r2SCAN run on Ir3Ge7(111) slab (Im-3m, No. 229) finished: surface energy = 1.0 J/m²
r2SCAN run on CaMgAl(110) slab (Imma, No. 74) finished: surface energy = 0.8 J/m²
r2SCAN run on Mg6Ni16Si7(100) slab (Fm-3m, No. 225), no spin finished: surface energy = 2.1 J/m²
r2SCAN run on CaRhGe3 (I4mm), (112) surface finished: surface energy = 1.0 J/m²
r2SCAN run on CrCo4 (I4/m), (312) surface finished: surface energy = 2.5 J/m²
RPBE run on niggliite (PtSn), (11-20) slab finished: surface energy = 0.8 J/m²
r2SCAN run on CaPt4Si2(211) slab (P4_2/mnm, No. 136) finished: surface energy = 1.3 J/m²
r²SCAN+U run on Ni5O8(01-12) slab (R-3m, No. 166) (remark: may be polar) finished: surface energy = 1.2 J/m²
r²SCAN+rVV10 run on Ca2MgTeO6 (P21/c), (011) surface finished: surface energy = 1.6 J/m²
r2SCAN run on LaMo6S8 (R-3), (21-31) surface (remark: perhaps lowered by a distortion) finished: surface energy = 0.8 J/m²
r2SCAN run on PbY4Ti3O14(21-31) slab (R-3m, No. 166) (remark: may be polar) finished: surface energy = 1.3 J/m²
r²SCAN+rVV10 run on Ba3Au4Sb4(80-1) slab (C2/m, No. 12) finished: surface energy = 0.6 J/m²
PBEsol run on Co5Ga6 (Immm), (001) surface, no spin finished: surface energy = 1.6 J/m²
r²SCAN+rVV10 run on Sc8C5(31-2) slab (C2/m, No. 12) finished: surface energy = 1.5 J/m²
r2SCAN run on LiCu(100) slab (Fd-3m, No. 227) finished: surface energy = 0.9 J/m²
r2SCAN run on Ag4In3Al(SeO4)8(10-1) slab (C2/m, No. 12) finished: surface energy = 0.4 J/m²
r2SCAN run on HfTiAl (P63/mmc), (10-11) surface finished: surface energy = 2.2 J/m²
r2SCAN run on Ag5GeO4 (P21/c), (100) surface finished: surface energy = 0.7 J/m²
r2SCAN run on KBeAsO4(112) slab (I-4, No. 82) finished: surface energy = 0.7 J/m²
r2SCAN run on HfZr3(10-11) slab (P6/mmm, No. 191) finished: surface energy = 2.0 J/m²
r²SCAN+rVV10 run on La5Te7 (C2/m), (001) surface finished: surface energy = 0.5 J/m²
r²SCAN+rVV10 run on InSnSb(01-12) slab (P3m1, No. 156) finished: surface energy = 0.6 J/m²
r2SCAN run on HfTi2AlN (Cmcm), (010) surface finished: surface energy = 2.3 J/m²
r2SCAN run on LiTiIrAl (F-43m), (331) surface finished: surface energy = 1.9 J/m²
r2SCAN run on Ti2VC2(010) slab (C2/m, No. 12) finished: surface energy = 1.9 J/m²
r2SCAN run on Ba2SrTeO6 (Fm-3m), (110) surface finished: surface energy = 1.1 J/m²
r²SCAN+rVV10 run on tetraphosphorus hexaoxide(310) slab (I-43m, No. 217) finished: surface energy = 0.0 J/m²
r²SCAN+rVV10 run on Sc2RhGa(110) slab (Fm-3m, No. 225) finished: surface energy = 1.5 J/m²
r2SCAN run on KAlSe2 (I4/mcm), (110) surface (remark: may be polar) finished: surface energy = 1.0 J/m²
r2SCAN run on MoZn5(100) slab (Immm, No. 71) finished: surface energy = 1.6 J/m²
r2SCAN run on Ta2Nb5W5(30-1) slab (C2/m, No. 12) finished: surface energy = 2.8 J/m²
r2SCAN run on Hf4NbN5(100) slab (I4/m, No. 87) finished: surface energy = 2.1 J/m²